Calculated properties

Q: What does r2SCAN+rVV10 give for an N atom (bonded to H, N and C) of intact adsorbed benzotriazole on fluorinated monoclinic HfO2(-111), with 18.3 F per nm² (coverage 0.76 per nm²) (remark: the surface is metastable, as it has a lower form; a bond of the surface opens)?
A: The r(N-H) is 1.01 Å, the N–N bond length is 1.32 Å, the r(N-C) is 1.36 Å and the z − z(top heavy atom of the adsorbate-free surface) is 0.9 Å.